Simulation summary

gaseous n-C3F7OCH3, name: heptafluoropropyl methyl ether | ωB97M-V//ωB97X-D3(BJ) | vertical ionization energy 12.20 eV
sixfold-coordinated site on the α-AlF3 (01-12) surface, ligand transfer F* + Hacac → acac* + HF, which hands acac to a top Al atom (originally bonded to 6 F), A = 1.92 nm² per surface cell | transition-state theory on RPBE//r2SCAN+rVV10 (remark: r2SCAN+rVV10 missed its lab check on barriers; a lower path may exist; the barrier may be largely the molecule's release from another site) | log10 of the rate constant of crossing the barrier in s⁻¹ (from the adsorbed state, 150 °C) -14.9 | log10 of the rate constant of crossing the barrier in s⁻¹ (from the adsorbed state, 250 °C) -9.7 | log10 of the rate constant of crossing the barrier in s⁻¹ (from the adsorbed state, 350 °C) -6.1